Calculations on the reaction Si-H + NH3 → Si-NH2 + H2 of one molecule with one Si-H bond in amorphous SiCN:H with a hydrogen content of 39 at.% (simulation cell Si36N22C28H54) (one typical site, r(Si–H) = 1.49 Å, CN of attacked Si = 1 H + 3 C, CN of leaving H = 1 Si) with r²SCAN on r²SCAN+rVV10 geometries (remark: not checked against measurements; the glass is a bond-switching model) yield an energy of the molecule beside the bond before it reacts (relative to the free gas and the empty glass) of 0.15 eV.
Calculations on the reaction Si-CH3 + H2O → Si-OH + CH4 of one molecule with one Si-CH3 bond in organosilicate glass (SiCOH) with two methyl groups to three Si (modelled as Si27C18O45H54) (at one 1.83 Å bond picked for a low transition state, with the attacked Si bonded to 3 O and 1 C, and the leaving C to 3 H and 1 Si at angles of 111°, 111° and 111° to the bond) with r²SCAN on r²SCAN+rVV10 geometries (remark: not checked against measurements; the glass is a bond-switching model) yield an energy of the molecule beside the bond before it reacts (relative to the free gas and the empty glass) of -0.22 eV.